Crystal	Space group	System	Functional	Remark	Result
PdIn	Pm-3m	r2SCAN structure	HSE06 + Boltzmann transport with a constant relaxation time	the same calculation in r2SCAN missed its lab check on Hall coefficients for a constant mean free path	weak-field ordinary Hall coefficient at 295 K 0.450 ×10⁻¹⁰ m³/C
LaMgRh	Pnma	r2SCAN structure, axes b < a < c	PBEsol + Boltzmann transport with a constant mean free path	the same calculation in r2SCAN missed its lab check; so anisotropic that a polycrystal's value can lie far from the mean	ordinary Hall coefficient R0 at 295 K in a weak field parallel to a (negative for electron-like carriers) -5.01 ×10⁻¹⁰ m³/C; ordinary Hall coefficient R0 at 295 K in a weak field parallel to b (negative for electron-like carriers) -5.84 ×10⁻¹⁰ m³/C; low-field ordinary Hall coeff. (295 K, B ∥ c, n-type negative) 0.172 ×10⁻¹⁰ m³/C; directional mean of the ordinary Hall coefficient for ωcτ ≪ 1 at 295 K (RH < 0 for electrons) -3.56 ×10⁻¹⁰ m³/C
beta-YAl3	R-3m	r2SCAN structure	r2SCAN + Boltzmann transport with a constant relaxation time	this method missed its lab check on Hall coefficients for a constant mean free path; the mean Hall coefficient's sign depends on the scattering that is assumed	ordinary Hall coefficient R0 at 295 K in a weak field parallel to a (negative for electron-like carriers) -0.817 ×10⁻¹⁰ m³/C; low-field ordinary Hall coeff. (295 K, B ∥ c, n-type negative) -7.61 ×10⁻¹⁰ m³/C; directional mean of the ordinary Hall coefficient for ωcτ ≪ 1 at 295 K (RH < 0 for electrons) -3.08 ×10⁻¹⁰ m³/C
Pb3Ca5	P6_3/mcm	after r2SCAN structural relaxation	r2SCAN with spin–orbit coupling + Boltzmann transport with a constant mean free path	the same calculation in r2SCAN missed its lab check; so anisotropic that a polycrystal's value can lie far from the mean	ordinary Hall coefficient R0 at 295 K in a weak field parallel to a (negative for electron-like carriers) -14.4 ×10⁻¹⁰ m³/C; low-field ordinary Hall coeff. (295 K, B ∥ c, n-type negative) -0.750 ×10⁻¹⁰ m³/C; directional mean of the ordinary Hall coefficient for ωcτ ≪ 1 at 295 K (RH < 0 for electrons) -9.87 ×10⁻¹⁰ m³/C
Ga4NiY	Cmcm	at the r2SCAN equilibrium geometry, lattice constants ordered a < c < b	r2SCAN + Boltzmann transport with a constant mean free path	this method missed its lab check	ordinary Hall coefficient R0 at 295 K in a weak field parallel to a (negative for electron-like carriers) -0.036 ×10⁻¹⁰ m³/C; ordinary Hall coefficient R0 at 295 K in a weak field parallel to b (negative for electron-like carriers) 2.87 ×10⁻¹⁰ m³/C; low-field ordinary Hall coeff. (295 K, B ∥ c, n-type negative) 3.49 ×10⁻¹⁰ m³/C; directional mean of the ordinary Hall coefficient for ωcτ ≪ 1 at 295 K (RH < 0 for electrons) 2.11 ×10⁻¹⁰ m³/C
CaNi2Ge2	I4/mmm	r2SCAN structure	HSE06 + Boltzmann transport with a constant relaxation time	the same calculation in r2SCAN missed its lab check on Hall coefficients for a constant mean free path	ordinary Hall coefficient R0 at 295 K in a weak field parallel to a (negative for electron-like carriers) 1.22 ×10⁻¹⁰ m³/C; low-field ordinary Hall coeff. (295 K, B ∥ c, n-type negative) 0.588 ×10⁻¹⁰ m³/C; directional mean of the ordinary Hall coefficient for ωcτ ≪ 1 at 295 K (RH < 0 for electrons) 1.01 ×10⁻¹⁰ m³/C
Be3Ta	R-3m	after r2SCAN structural relaxation	r2SCAN + Boltzmann transport with a constant relaxation time	this method missed its lab check on Hall coefficients for a constant mean free path; the mean Hall coefficient's sign depends on the scattering that is assumed	ordinary Hall coefficient R0 at 295 K in a weak field parallel to a (negative for electron-like carriers) 3.36 ×10⁻¹⁰ m³/C; low-field ordinary Hall coeff. (295 K, B ∥ c, n-type negative) -1.90 ×10⁻¹⁰ m³/C; directional mean of the ordinary Hall coefficient for ωcτ ≪ 1 at 295 K (RH < 0 for electrons) 1.61 ×10⁻¹⁰ m³/C
fluorite-type LaH2	-	-	r2SCAN + Boltzmann transport with electron-phonon scattering	this method missed its lab check on Hall coefficients for a constant mean free path; may not be converged	weak-field ordinary Hall coefficient at 295 K -0.060 ×10⁻¹⁰ m³/C; phonon-limited μH(295 K) 0.29 cm²/(V s)
BiIn2	P6_3/mmc	after r2SCAN structural relaxation	r2SCAN with spin–orbit coupling + Boltzmann transport with a constant relaxation time	the same calculation in r2SCAN missed its lab check on Hall coefficients for a constant mean free path; without dispersion, so weakly bound layers or chains may lie too far apart; a component's sign depends on the scattering that is assumed	ordinary Hall coefficient R0 at 295 K in a weak field parallel to a (negative for electron-like carriers) -3.06 ×10⁻¹⁰ m³/C; low-field ordinary Hall coeff. (295 K, B ∥ c, n-type negative) 1.14 ×10⁻¹⁰ m³/C; directional mean of the ordinary Hall coefficient for ωcτ ≪ 1 at 295 K (RH < 0 for electrons) -1.66 ×10⁻¹⁰ m³/C
MnP-type ZrTe	Pnma	r2SCAN structure, axes b < c < a	r2SCAN with spin–orbit coupling + Boltzmann transport with a constant relaxation time	the same calculation in r2SCAN missed its lab check on Hall coefficients for a constant mean free path	ordinary Hall coefficient R0 at 295 K in a weak field parallel to a (negative for electron-like carriers) -16.8 ×10⁻¹⁰ m³/C; ordinary Hall coefficient R0 at 295 K in a weak field parallel to b (negative for electron-like carriers) 15.9 ×10⁻¹⁰ m³/C; low-field ordinary Hall coeff. (295 K, B ∥ c, n-type negative) -18.2 ×10⁻¹⁰ m³/C; directional mean of the ordinary Hall coefficient for ωcτ ≪ 1 at 295 K (RH < 0 for electrons) -6.33 ×10⁻¹⁰ m³/C
L10 GaTi	-	-	RPBE + Boltzmann transport with electron-phonon scattering	the same calculation in r2SCAN missed its lab check on Hall coefficients for a constant mean free path	ordinary Hall coefficient R0 at 295 K in a weak field parallel to a (negative for electron-like carriers) -0.790 ×10⁻¹⁰ m³/C; low-field ordinary Hall coeff. (295 K, B ∥ c, n-type negative) -0.627 ×10⁻¹⁰ m³/C; directional mean of the ordinary Hall coefficient for ωcτ ≪ 1 at 295 K (RH < 0 for electrons) -0.736 ×10⁻¹⁰ m³/C; phonon-limited Hall mobility at 295 K from direction-averaged transport coefficients 4.3 cm²/(V s)
PtZrSi	Pnma	r2SCAN cell and atomic positions, with c > a > b	PBEsol + Boltzmann transport with a constant mean free path	the same calculation in r2SCAN missed its lab check; the mean Hall coefficient's sign depends on the scattering that is assumed	ordinary Hall coefficient R0 at 295 K in a weak field parallel to a (negative for electron-like carriers) -117 ×10⁻¹⁰ m³/C; ordinary Hall coefficient R0 at 295 K in a weak field parallel to b (negative for electron-like carriers) 64.8 ×10⁻¹⁰ m³/C; low-field ordinary Hall coeff. (295 K, B ∥ c, n-type negative) 72.5 ×10⁻¹⁰ m³/C; directional mean of the ordinary Hall coefficient for ωcτ ≪ 1 at 295 K (RH < 0 for electrons) 6.88 ×10⁻¹⁰ m³/C
Cd2Sr	Imma	r2SCAN-relaxed structure, a < b < c	HSE06 + Boltzmann transport with a constant relaxation time	the same calculation in r2SCAN missed its lab check on Hall coefficients for a constant mean free path	ordinary Hall coefficient R0 at 295 K in a weak field parallel to a (negative for electron-like carriers) -2.17 ×10⁻¹⁰ m³/C; ordinary Hall coefficient R0 at 295 K in a weak field parallel to b (negative for electron-like carriers) 5.62 ×10⁻¹⁰ m³/C; low-field ordinary Hall coeff. (295 K, B ∥ c, n-type negative) 2.05 ×10⁻¹⁰ m³/C; directional mean of the ordinary Hall coefficient for ωcτ ≪ 1 at 295 K (RH < 0 for electrons) 1.84 ×10⁻¹⁰ m³/C
TiAs	P63/mmc	r2SCAN structure	r2SCAN + Boltzmann transport with a constant mean free path	this method missed its lab check; the bands' parts of the mean Hall coefficient nearly cancel, so unequal scattering could change even its sign	ordinary Hall coefficient R0 at 295 K in a weak field parallel to a (negative for electron-like carriers) -1.60 ×10⁻¹⁰ m³/C; low-field ordinary Hall coeff. (295 K, B ∥ c, n-type negative) -3.02 ×10⁻¹⁰ m³/C; directional mean of the ordinary Hall coefficient for ωcτ ≪ 1 at 295 K (RH < 0 for electrons) -2.08 ×10⁻¹⁰ m³/C
Pb2Pd	I4/mcm	after r2SCAN structural relaxation	r2SCAN + Boltzmann transport with a constant mean free path	this method missed its lab check; a component's sign depends on the scattering that is assumed; the bands' parts of the mean Hall coefficient nearly cancel, so unequal scattering could change even its sign	ordinary Hall coefficient R0 at 295 K in a weak field parallel to a (negative for electron-like carriers) -0.864 ×10⁻¹⁰ m³/C; low-field ordinary Hall coeff. (295 K, B ∥ c, n-type negative) -2.40 ×10⁻¹⁰ m³/C; directional mean of the ordinary Hall coefficient for ωcτ ≪ 1 at 295 K (RH < 0 for electrons) -1.38 ×10⁻¹⁰ m³/C
CuBaP	P6_3/mmc	after r2SCAN structural relaxation	LAK + Boltzmann transport with a constant relaxation time	the same calculation in r2SCAN missed its lab check on Hall coefficients for a constant mean free path; the mean Hall coefficient's sign depends on the scattering that is assumed; so anisotropic that a polycrystal's value can lie far from the mean	ordinary Hall coefficient R0 at 295 K in a weak field parallel to a (negative for electron-like carriers) -52.0 ×10⁻¹⁰ m³/C; low-field ordinary Hall coeff. (295 K, B ∥ c, n-type negative) 122 ×10⁻¹⁰ m³/C; directional mean of the ordinary Hall coefficient for ωcτ ≪ 1 at 295 K (RH < 0 for electrons) 5.96 ×10⁻¹⁰ m³/C